We ran r2SCAN on Be6AsP3 (P-3m1) and found that its G-modulus is 68 GPa and its tensile modulus is 163 GPa.
When AlMnB4 (P6/mmm, #191) is calculated with r2SCAN, the density ρ is 4.14 g/cc, the energy above the convex hull of competing phases is 25 meV per atom, the cohesive energy of the solid is 5.45 eV/atom and the electronic DOS g(E_F) is 0.19 per eV per atom.
When V4La3O12 (I4/mmm, #139) (double counting: following, bands: pbesol, kelvin: 600) is calculated with PBEsol+DMFT at 600 K, the magnetic-ion share of the DMFT DOS at the gap edge where that share is smaller (0 if gapless or if a wide band sets the gap) is 0.00 %.
We ran r2SCAN+rVV10 on Rb2HgP (R-3m) and found that its mean atomic volume is 37.0 Å³ per atom.